Crystal & Space group & Method & Result \\
\hline
SrAg$_3$Cd$_2$ & No. 191 & r2SCAN & V$_{zz}$ at the Sr nucleus 3.83 ×10²¹ V/m²; η$_Q$(Sr) 0.00; size of the Sr NMR quadrupolar coupling C$_Q$ 28.3 MHz; highest-frequency Sr NQR line 4.71 MHz; V$_{zz}$ at the Ag nucleus 7.77 ×10²¹ V/m²; η$_Q$(Ag) 0.27 \\
C20H22F4O6S2 & C2 & r²SCAN+rVV10 & V$_{zz}$ at the S nucleus 7.31 ×10²¹ V/m²; η$_Q$(S) 0.02; size of the S NMR quadrupolar coupling C$_Q$ 12.3 MHz; highest-frequency S NQR line 6.13 MHz \\
K3NaTe2 & Ibam & r²SCAN+rVV10 & V$_{zz}$ at the Na nucleus -0.38 ×10²¹ V/m²; η$_Q$(Na) 0.81; size of the Na NMR quadrupolar coupling C$_Q$ 0.964 MHz; highest-frequency Na NQR line 0.532 MHz; V$_{zz}$ at the Te nucleus 6.28 ×10²¹ V/m²; η$_Q$(Te) 0.62 \\
Na$_4$EuGe$_2$S$_6$ & No. 5 & r2SCAN & V$_{zz}$ at the Eu nucleus -5.11 ×10²¹ V/m²; η$_Q$(Eu) 0.04; size of the Eu NMR quadrupolar coupling C$_Q$ 112 MHz; highest-frequency Eu NQR line 33.5 MHz; V$_{zz}$ at the Ge nucleus -6.01 ×10²¹ V/m²; η$_Q$(Ge) 0.15 \\